Calculated properties

EV93 run on VNbO4 (I-4m2), P substituting for O (next to 1 Nb and 2 V), 1 in 20 finished: average DOS within approximately ±0.4 eV of the Fermi level = 0.315 states/eV per atom, degree of spin polarisation around E_F = 71.76 %, total spin magnetic moment of the cell = 6.498 Bohr magnetons, largest atomic spin magnetic moment = 1.794 Bohr magnetons